First-principles data

According to LDA, TiB3 [R-3m] (remark: doubtful: it includes the strain energy of another functional's geometry) has a ΔE_f of -0.60 eV atom⁻¹.